First-principles data

r²SCAN gives RhP2O6 (No. 15) a magnetization M of 0.00 μB/atom.
r²SCAN gives Rb2Zn3Mo6O16 (No. 164) a magnetization M of 0.00 μB/atom.
r²SCAN gives Cu2MgAl3PS5 (No. 115) a magnetization M of 0.00 μB/atom.
GGA-PBEsol predicts that KCu5Si3 (No. 63) has a magnetization M of 0.00 μB/atom.
r2SCAN+U predicts that BaLa2NiO5 (P4/nmm) has a magnetization M of 0.00 μB/atom.
r2SCAN+rVV10 predicts that HfGeS (P4/nmm) has a magnetization M of 0.00 μB/atom.
HSE gives Cd23PtSe24 (C2/m) a magnetization M of 0.00 μB/atom.
r²SCAN gives PrNiGa (No. 62) (remark: 4f moments left out) a magnetization M of 0.00 μB/atom.
r2SCAN+rVV10 predicts that GaC2H6TeCl (No. 1) has a magnetization M of 0.00 μB/atom.
r2SCAN+rVV10 gives Ta12SnSe3 (P4mm) a magnetization M of 0.00 μB/atom.
r²SCAN predicts that BaLaMg4Cu18 (No. 187) has a magnetization M of 0.00 μB/atom.
r²SCAN predicts that MnAuBi4 (P21/c) (remark: the magnetic order is undecided) has a magnetization M of 0.61 μB/atom.
PBE0 predicts that BaCa(O2)2 (No. 2) has a magnetization M of 0.00 μB/atom.
r²SCAN predicts that Ca2Al2Ge2Te (P63mc) has a magnetization M of 0.00 μB/atom.
r²SCAN gives YCo2Si2 (No. 139) a magnetization M of 0.00 μB/atom.
r²SCAN predicts that CaAgReO5 (P4/nmm) has a magnetization M of 0.00 μB/atom.